Simulation summary

[transition-state theory on rev-vdW-DF2//r2SCAN+rVV10 (no better than guessing on published processes)] adsorbate-free W(110) against non-crystalline Si3N4 with 4.3 NH2 and 4.3 NH per square nanometre, initial uptake of bis(ethylbenzene)molybdenum after the inhibitor (dimethylamino)trimethylsilane (100 Pa; a full layer wherever it stays), precursor at 10 Pa (remark: this method missed its lab check on sticking probabilities; first steps on ideal surfaces, not a film's selectivity; one patch of a glass that a learned potential made; the slab has a lower form; this approach missed its lab check on selectivity; uptake on Si3N4 is rough; uptake on W(110) is rough): log10 of the uptake selectivity for W(110) over Si3N4 (ratio of rates) at 150 °C = 3.7, log10 of the uptake selectivity for W(110) over Si3N4 (ratio of rates) at 250 °C = 3.0, log10 of the uptake selectivity for W(110) over Si3N4 (ratio of rates) at 350 °C = 2.5